LDA run on MoAl2 (Cmmm), (010) surface, 18.2 Å film finished: computed electronic band gap = 0.0 eV [experiment: bulk MoAl2 (phase not stated): band gap 0 eV (metallic, no gap)]
PBE run on FeB-type TiSi (Pnma), (001) surface, 9.9 Å film finished: vacuum work function = 4.1 eV